Computed values

formula, system, theory, remark, Ge Bader charge (ground state) [e], "Q_Bader of Ge (final state, incl. core-hole charge) [e]"
bare Ge(100) slab with p(2×2) dimer buckling, "surface Ge atom (bonded to 3 Ge, and to O of the adsorbate; 0.4 Å below the adsorbate-free surface's top heavy atom) beside the adsorbed product of the step MeOH → OMe* + H* (MeOH dissociates at a bond to H), coverage = 0.78/nm2", r²SCAN on r²SCAN+rVV10 geometries, the product may have lower forms, 0.65, 0.43